{"compound": "HCOOH* → HCO* + OH* step on chd-precovered Ru(0001) (1.3 chd nm⁻²)", "system": "1.59 nm² cell, chd: 1,3-cyclohexadiene", "method": "RPBE//rev-vdW-DF2", "remark": "an adsorbed state may be short-lived; the search may have missed a lower arrangement of the layer", "reverse barrier referenced to the products adsorbed separately [eV]": 0.72}
{"compound": "SiHCl3(ads) → SiHCl2(ads) + Cl(ads) on Si-terminated NbSi2(10-12), N(CH3)2-precovered at 3.9 nm⁻²", "system": "surface cell area 1.53 nm²", "method": "optB88-vdW//rev-vdW-DF2", "remark": "the same calculation in rev-vdW-DF2 missed its lab check on clean surfaces' barriers; the surface itself rearranges; the layer rearranges into a higher form than its reference, and a lower one may exist; the barrier may be too low, as DFT didn't follow the whole path", "reverse barrier referenced to the products adsorbed separately [eV]": 1.52}
{"compound": "the reaction SiH2I2* → SiH2I* + I* on Si-terminated IrSi(011) (axes b < a < c) precovered with 2.5 CH2CHCH2 per nm²", "system": "1.57 nm² cell", "method": "rev-vdW-DF2", "remark": "this method missed its lab check on clean surfaces' barriers; the saddle is mainly another motion than the bond's breaking", "reverse barrier referenced to the products adsorbed separately [eV]": 2.84}
{"compound": "elementary step Si2H6* → 2 SiH3* over Ir(111) in the presence of 3.1 coadsorbed acac ligands per nm²", "system": "1.61 nm² cell, acac: acetylacetonate", "method": "optB88-vdW//rev-vdW-DF2", "remark": "the same calculation in rev-vdW-DF2 missed its lab check on clean surfaces' barriers; a bond is so stretched that an adsorbate may be little more than its pieces; the layer rearranges into a higher form than its reference, and a lower one may exist; the layer has a lower arrangement that the search missed; the search may have missed a lower arrangement of the layer; the path may rise further; only an estimate, as no saddle converged", "reverse barrier referenced to the products adsorbed separately [eV]": 3.01}
{"compound": "reaction SiH3CH3* → CH3* + SiH3* on Ru/Si-terminated CsCl-type RuSi(110) precovered with 6.2 CO per nm²", "system": "surface cell area 0.97 nm²", "method": "RPBE//rev-vdW-DF2", "remark": "the surface itself rearranges", "reverse barrier referenced to the products adsorbed separately [eV]": 1.35, "transition-state energy relative to the gas-phase reactant [eV]": 1.77, "ΔΔE_TS (covered − clean, each vs. gas phase) [eV]": 1.16}
{"compound": "the reaction H2* → 2 H* on Mo(321) precovered with 3.0 (CH3)3CN per nm²", "system": "1.67 nm² cell", "method": "rev-vdW-DF2", "remark": "this method missed its lab check on clean surfaces' barriers; the layer has a lower arrangement that the search missed; the layer rearranges into a higher form than its reference, and a lower one may exist; the search may have missed a lower arrangement of the layer", "reverse barrier referenced to the products adsorbed separately [eV]": 1.52, "transition-state energy relative to the gas-phase reactant [eV]": -0.19}
{"compound": "reaction cyclo[CCCHCHCHCH]* → cyclo[CCCCHCHCH]* + H* on Si-terminated tetragonal WSi2(112) precovered with 14.5 Si per nm²", "system": "surface cell area 1.24 nm²", "method": "optB88-vdW//rev-vdW-DF2", "remark": "the same calculation in rev-vdW-DF2 missed its lab check on clean surfaces' barriers; the surface itself rearranges; the layer rearranges into a lower form than its reference; the barrier may be far too high, as the path may not begin at the reactant's lowest pose; the search may have missed a lower arrangement of the layer", "reverse barrier referenced to the products adsorbed separately [eV]": 2.11}
{"compound": "the reaction Si3H8* → SiH3SiH2* + SiH3* on Co/Si-terminated CoSi(100) precovered with 2.6 acac per nm²", "system": "1.56 nm² cell, acac: acetylacetonate", "method": "r2SCAN+rVV10//rev-vdW-DF2", "remark": "the same calculation in rev-vdW-DF2 missed its lab check on clean surfaces' barriers; the slab's lower magnetic state isn't used", "reverse barrier referenced to the products adsorbed separately [eV]": 0.69, "transition-state energy relative to the gas-phase reactant [eV]": -0.84}